{"formula": "dehydrated a-SiO2 (strained, exposed Si sites, 1.4 free OH nm⁻²)", "case": "C atom (in C2H5; bonded to 3 H and C) of reacted GaEt3 (split into C4H10Ga (on O) and C2H5 (on Si)), coverage 0.69 × 10¹⁴ cm⁻²", "xc": "r2SCAN ΔSCF on r2SCAN+rVV10 geometries", "remark": "not checked against measurements; one small patch, and a learned potential made the glass; the surface is metastable, as it has a lower form; other products may be lower", "BE(C 1s) − BE(C 1s of C bonded to 3 H and C in gaseous GaEt3) [eV]": 0.55, "initial-state part of the C 1s shift (relative to C bonded to 3 H and C in gaseous GaEt3) [eV]": 1.21, "final-state (screening) part of the C 1s shift (relative to C bonded to 3 H and C in gaseous GaEt3) [eV]": -0.66}
{"formula": "amorphous mixed oxide of indium, gallium and zinc in the atomic proportions 3:1:1", "case": "H atom (of a hydroxyl; nearest O at 0.990 and 1.78 Å; its O has In at 2.14 Å (which has 4 O), In at 2.25 Å (6 O), In at 2.40 Å (6 O)) at interstitial H (charge +1; as a hydroxyl; nearest metals In at 2.6 Å, In at 2.7 Å, In at 2.8 Å, Ga at 2.8 Å and In at 3.0 Å)", "xc": "r2SCAN", "remark": "such values missed their lab check, which had only other elements; a learned potential made the glass", "²H quadrupole coupling constant C_Q [MHz]": 0.220, "η (EFG)": 0.04}
{"formula": "CaTiO3 in its perovskite form", "case": "epitaxial (001) film, misfit strain -2%, Pm symmetry, a ≤ b in pseudocubic notation", "xc": "PBEsol", "remark": "not checked against measurements", "length of lattice vector a [Å]": 3.728, "b-axis lattice constant [Å]": 3.728, "cell length c [Å]": 3.887, "V_cell/Z [Å³]": 54.01, "average bond angle at anions shared by neighboring octahedra [degrees]": 152.6, "largest deviation of α, β or γ from 90° [degrees]": 1.1}
{"formula": "a free-standing (0001) film of 5 cation layers cut from α (corundum, R-3c) Al2O3", "case": "indexed on a 4.8 × 4.8 × 13.0 Å cell, bare", "xc": "r2SCAN+rVV10", "remark": "not checked against measurements", "layer-averaged bond length for cation layer 1 (layer 1 outermost, both faces averaged) [Å]": 1.798, "layer-averaged bond length for cation layer 2 (layer 1 outermost, both faces averaged) [Å]": 1.900, "layer-averaged bond length for cation layer 3 (layer 1 outermost, both faces averaged) [Å]": 1.906}
{"formula": "SiO2 on (001)-oriented Si", "case": "Si atom (bonded to 3 O at 1.61 to 1.64 Å and 1 N at 1.71 Å; bonded to the added N; 3.2 Å into the amorphous SiO2 from the interface) at a Si dangling bond (backed by three O) with added NH2 (charge 0; 2.7 Å into the amorphous SiO2 from the interface) in a stack", "xc": "PBEsol ΔSCF on HSE06 geometries", "remark": "atoms' shifts narrowly missed their lab check; one small model of the interface; the frozen core made Si's shifts 12% too large in test molecules; includes this model's interface dipole", "Si 2p binding energy minus its mean over interior atoms of the silicon without the defect [eV]": 3.32, "Si 2p initial-state shift with respect to the average binding energy in the interior of the silicon without the defect [eV]": 1.16, "Si 2p BE shift due to core-hole screening, relative to the mean line inside the Si in the absence of the defect [eV]": 2.16}
{"formula": "cuprite (Cu2O)", "xc": "r2SCAN+rVV10//rev-vdW-DF2", "remark": "on a k-mesh that can miss the band edges", "calculated energy band gap [eV]": 0.7, "experiment": "band gap 2.17 eV"}
{"formula": "polar orthorhombic (Pca21) ZrO2 with Sr on 3.12% of the cation sites and compensating vacancies on 1.56% of the O sites", "case": "(111) film at 0% biaxial strain, one quasi-random Zr31SrO63 cell, uniform polarization reversal through the tetragonal structure", "xc": "LDA", "remark": "the same calculation in r2SCAN+rVV10 missed its lab check; real films switch at far lower fields", "Ec (intrinsic, max. path slope, forward) [MV/cm]": 7.7, "intrinsic Ec from the steepest slope of the path (backward) [MV/cm]": 6.6}
{"formula": "gas-phase insertion reaction of SiH2 with NbBr5 giving Nb(SiH2Br)Br4", "xc": "ωB97X-D3(BJ)", "remark": "the bond is only partly broken in the product", "internuclear distance R(Nb-Br) of the ruptured bond in the reaction product [Å]": 2.92, "Mayer bond order of the broken Nb-Br bond in the product": 0.40, "distance between the newly bonded Nb and Si atoms in the product [Å]": 2.55, "Mayer bond order (MBO) of the newly formed Nb–Si bond in the product": 0.91, "distance between the newly bonded Si and Br atoms in the product [Å]": 2.25, "Mayer bond order (MBO) of the newly formed Si–Br bond in the product": 0.95}
{"formula": "gas-phase dissociative ionization e⁻ + MoO2Cl2(SMe2) → MoO2Cl(SMe2) + Cl⁺ + 2 e⁻", "xc": "PBE0-D3(BJ)//ωB97X-D3(BJ)", "remark": "not checked against measurements", "thermochemical onset at 0 K [eV]": 16.31}
{"formula": "the reaction Ru(CH2CHCH2)(cod)* → Ru(cod)* + CH2CHCH2* on Ru(0001)", "case": "cod: 1,5-cyclooctadiene", "xc": "harmonic transition-state theory on rev-vdW-DF2", "remark": "this method missed its lab check on barriers; the saddle has no imaginary mode on a rigid slab", "log10(kf/s⁻¹) at 200 °C": 11.2, "log10(kf/s⁻¹) at 300 °C": 11.7, "log10(kf/s⁻¹) at 400 °C": 12.0, "lg(k_rev/s⁻¹) at 300 °C, site-normalised, unit coverages": 9.0}
{"formula": "amorphous Ta2O5 with 4.7 OH per 100 Å² of surface", "case": "reaction O-H* + Ru(EtCp)2 → O-Ru(EtCp)* + EtCpH (Ru(EtCp)2 = bis(ethylcyclopentadienyl)ruthenium) at a full inhibitor layer of bis(dimethylamino)dimethylsilane (bound by SiMe2(NMe2)2 + H* → SiC4H12N* + C2H7N; 3.1 per nm²), less one molecule per cell,, at a gas pressure of 10 Pa, in a 1.27 nm² simulation cell", "xc": "transition-state theory on HSE06-D3(BJ)//r2SCAN+rVV10", "remark": "not checked against measurements; one patch of a glass that a learned potential made; the slab has a lower form; with estimated vibrations", "Ea,des of the gaseous product at 250 °C (Arrhenius) [eV]": 0.98, "log10(k_des/s⁻¹) of the gaseous product at 250 °C": 10.2}
{"formula": "gaseous TaCl5(thf)", "case": "name: pentachloro(tetrahydrofuran)tantalum", "xc": "binary-encounter-Bethe (BEB) theory on Hartree-Fock orbitals with an ωB97M-V threshold", "remark": "not checked against measurements; its ionization threshold is unsure; Hartree-Fock's electronic state may differ from DFT's", "total cross section for ionization by electron impact at 100 eV [Å²]": 28.4, "total cross section for ionization by electron impact at 200 eV [Å²]": 22.6, "total cross section for ionization by electron impact at 500 eV [Å²]": 13.2, "total cross section for ionization by electron impact at 1000 eV [Å²]": 8.03}
{"formula": "EuGe2-type CaSi2", "sg": "P-3m1", "case": "structure optimized with r2SCAN", "xc": "r2SCAN + Boltzmann transport with a constant mean free path", "remark": "this method missed its lab check; the mean Hall coefficient's sign depends on the scattering that is assumed", "weak-field ordinary Hall coefficient at 295 K with the magnetic field along the a axis [×10⁻¹⁰ m³/C]": -4.82, "RH (ordinary, B → 0, B ∥ c, T = 295 K, negative if electron-like) [×10⁻¹⁰ m³/C]": -14.1, "ordinary RH at 295 K (low-field limit, directional average, negative if electron-like) [×10⁻¹⁰ m³/C]": -7.91}
{"formula": "isolated TiO2(001) slab of 8 cation layers cleaved from bulk anatase (I41/amd)", "case": "bare surfaces", "xc": "r2SCAN+rVV10", "remark": "not checked against measurements", "cation sublattice layer spacing L1–L2 (L1 at the surface, both faces averaged) [Å]": 2.318, "cation sublattice layer spacing L2–L3 (L1 at the surface, both faces averaged) [Å]": 2.392, "cation sublattice layer spacing L3–L4 (L1 at the surface, both faces averaged) [Å]": 2.377, "cation sublattice layer spacing L4–L5 (L1 at the surface, both faces averaged) [Å]": 2.372}
{"formula": "Ag substituting for Ta in amorphous TaC", "case": "site-averaged", "xc": "r2SCAN", "remark": "a learned potential made the glass", "QB(Ag) [e]": 0.15, "Bader atomic volume of Ag [Å³]": 16.3, "μ(Ag) [μ_B]": 0.0, "nearest-neighbor distance of Ag [Å]": 2.28}
{"formula": "W(110) (clean surface)", "case": "reaction [S]* + Zr(NMe2)4 → NMe2* + [S]Zr(NMe2)3* (Zr(NMe2)4 = tetrakis(dimethylamido)zirconium) at a full inhibitor layer of butanethiol (bound by BuSH → C4H9* + S* + ½ H2; 2.7 per nm²), simulation cell cross-section 1.48 nm²", "xc": "rev-vdW-DF2//r2SCAN+rVV10", "remark": "not checked against measurements", "reaction energy with the products still adsorbed, referenced to the separated reactants [eV]": -0.12, "reaction energy including product desorption, relative to the separated reactants [eV]": 4.01}
{"formula": "diamond cubic Si", "sg": "Fd-3m", "case": "In on Si's site next to a vacancy of Si, charge -1, spin 1, about D3d symmetry", "xc": "HSE06", "remark": "such values missed their lab check; not corrected for spin contamination", "axial ZFS DSS from the spin-spin interaction alone [MHz]": 273, "magnitude of the spin-spin contribution to the fine-structure parameter E [MHz]": 0.00}
{"formula": "clean (001) surface of monoclinic HfO2", "case": "ordered monolayer of the phosphonic acid C4H11O3P (R-PO(OH)2 → RPO3H* + H*, R = butyl, H* on a surface anion), packing density 2.53 molecules/nm², 2 per supercell", "xc": "rev-vdW-DF2", "remark": "protons moved, so the layer isn't quite the equation's product; includes a rearrangement of the surface", "tail gauche bond count [per cell]": 0, "average number of molecule–surface bonds [per molecule]": 4, "average O–Hf bond length (molecule–surface) [Å]": 2.25}
{"formula": "wurtzite Al0.75Sc0.25N with Mg on 4.17% of the cation sites and O on 4.17% of the anion sites", "case": "stress-free, one quasi-random Al34Sc12Mg2N46O2 cell, uniform polarization reversal through the layered hexagonal structure", "xc": "r2SCAN+rVV10", "spontaneous polarisation along c, taken as half the switched charge [μC/cm2]": 114.1, "mean distance moved by the anions relative to the cations [Å]": 1.089, "anion effective charge Z_eff averaged over its displacement [e]": -2.95}
{"formula": "individual Ti atom on the (110) surface of Cu", "xc": "r2SCAN+rVV10", "dTS(ad–Cu), shortest, lowest-barrier hop [Å]": 2.40, "adatom height at the transition state of the easiest hop, relative to the clean surface's outermost atom [Å]": 1.22, "Bader charge at the transition state of the lowest-barrier hop [e]": 1.05, "Hirshfeld spin moment (absolute value) of the diffusing adatom at the top of the lowest hopping barrier [μ_B]": 1.67}
{"formula": "Cl/Si(001)-(2×1)", "case": "reaction SiH4(g) + Cl* → SiH3* + HCl(g) (exchange with a surface group; the two bonds swap partners) at a surface Ge atom next to Si, periodic surface cell, 2.36 nm²", "xc": "rev-vdW-DF2//r2SCAN+rVV10", "remark": "not checked against measurements; includes a rearrangement after desorption; other bonds change too", "energy of desorption of the gaseous product [eV]": -0.15}
{"formula": "third transition state in the aqueous cleavage of the In-O bond of In(OH)2(H2O)-OSn(OH)3 (a cluster model of an oxide of In, Ga, Zn or Sn, such as IGZO or ITO) by H2O2 (keeping its O-O bond)", "case": "3 further explicit waters, etchant at 1 mol/L, a path on which the metal first binds the new group; at this point: In-O breaks", "xc": "B3LYP-D4/C-PCM", "indium–oxygen separation along the bond to the leaving group [Å]": 2.915, "modulus of the imaginary frequency ωi [cm⁻¹]": 91}
{"formula": "amorphous indium gallium oxide with an atomic In:Ga ratio of 1:5", "case": "O atom (bonded to 1 In and 2 Ga; 2.96 Å from the defect) at interstitial H (charge -1; as H on metal; nearest metals Ga at 1.6 Å, In at 2.5 Å, Ga at 3.0 Å, Ga at 3.2 Å and Ga at 3.5 Å)", "xc": "r2SCAN", "remark": "such values missed their lab check; a learned potential made the glass; usually not the lowest form at this charge", "oxygen-17 quadrupolar coupling C_Q [MHz]": 4.71, "η (EFG)": 0.64}
{"formula": "amorphous In-Ga-Zn oxide (In:Ga:Zn = 4:2:3)", "case": "In atom (bonded to 5 O; 2.62 Å from the defect) at an O vacancy holding two H (charge +2; as one H on metal and a hydroxyl; the missing O was bonded to 3 In; nearest metals In at 2.1 Å, In at 2.5 Å, Zn at 2.8 Å, In at 2.9 Å and Zn at 3.4 Å)", "xc": "r2SCAN", "remark": "not checked against measurements; a learned potential made the glass; without the cell's charged background, about 0.2 eV higher per unit of positive charge; with the core hole its sign may differ", "In 1s BE shift (initial state only) vs. mean In BE of the defect-free film [eV]": 0.24, "initial-state contribution to the In 1s binding energy shift, referenced to the same atom with no defect present [eV]": 0.06}
{"formula": "hexagonal La2O3", "case": "selenium incorporated on the oxygen sublattice (SeO), Wyckoff site 1a, neighbours La: 6, O: 6, mean distance 2.94 Å, each chemical potential equal to the energy per atom of the pure element", "xc": "HSE06", "remark": "not converged with the cell's size; not checked against measurements", "formation energy (charge -1, Fermi level at VBM) [eV]": 7.85}
{"formula": "amorphous In-Ga-Zn oxide (In:Ga:Zn = 1:1:2)", "case": "Zn atom (bonded to 4 O and 1 H; to 4 O without the defect; 1.70 Å from the defect) at an O vacancy holding one H (charge +1; as H on metal; the missing O was bonded to 1 In and 2 Zn; nearest metals Zn at 1.8 Å, Zn at 1.9 Å, In at 2.8 Å, Zn at 2.8 Å and Zn at 3.3 Å)", "xc": "HSE06 on r2SCAN geometries", "remark": "such values missed their lab check; a learned potential made the glass", "⁶⁷Zn NQCC (C_Q) [MHz]": 29.6}
{"formula": "SiH3Cl adsorbed on Si-terminated hexagonal MoSi2(10-11)", "xc": "rev-vdW-DF2", "remark": "this method missed its lab check on binding energies", "adsorption free energy in the harmonic approximation at 200 °C and 10 Pa [eV]": 0.73, "adsorption free energy in the harmonic approximation at 300 °C and 10 Pa [eV]": 0.94, "adsorption free energy in the harmonic approximation at 400 °C and 10 Pa [eV]": 1.14}
{"formula": "Y_Se in free-standing monolayer 1T-PtSe2", "xc": "HSE06", "remark": "the same atoms are lower as another defect; such sites, shapes and spins missed their lab check", "net spin magnetic moment (q = -1) [μ_B]": 0.0, "shortest Y–Pt interatomic distance at charge -1 [Å]": 2.63, "atomic charge of Y by Bader partitioning, total charge -1 [e]": 1.79}
{"formula": "the aqueous reaction HF + GeH3(OH) → H2O + GeH3F", "case": "undissociated molecules at 1 mol/L in pure water, no explicit solvent", "xc": "DLPNO-CCSD(T)/CBS//B3LYP-D4 plus ωB97M-V/SMD solvation", "remark": "checked against only a few measurements; the continuum hydrates HF too weakly", "G(products) − G(reactants) at 25 °C [kJ/mol]": -27.8}
{"formula": "YAl3N4", "sg": "Cm", "case": "Fe on Y's site, an ordered alloy", "xc": "r2SCAN", "on-site magnetic moment of Fe in the 0 charge state, integrated over the PAW sphere [μ_B]": 3.84, "on-site magnetic moment of Fe in the -1 charge state, integrated over the PAW sphere [μ_B]": 3.36}
{"formula": "reaction N2H4* + F* → NH2NH* + HF* on Mo(110) precovered with 7.1 F per nm²", "case": "cell cross-section 1.12 nm^2", "xc": "optB88-vdW//rev-vdW-DF2", "remark": "the same calculation in rev-vdW-DF2 missed its lab check on clean surfaces' barriers; the layer rearranges into a higher form than its reference, and a lower one may exist", "E_act vs. separately adsorbed reactants [eV]": 0.81, "ΔETS relative to the clean surface (gas-phase reference for both) [eV]": 0.21}
{"formula": "pristine TiN (100) facet", "case": "surface Ti atom (bonded to 5 N, and to C of the adsorbate; 0.1 Å above the adsorbate-free surface's top heavy atom) beside intact adsorbed W(CO)6, coverage 0.86 × 10¹⁴ cm⁻²", "xc": "PBEsol ΔSCF on r2SCAN+rVV10 geometries", "remark": "its lab check passed, but had no case like this; its calibration, in a metal, may not carry over", "BE(Ti 2p3/2) relative to the Fermi edge with single-line experimental calibration [eV]": 454.69}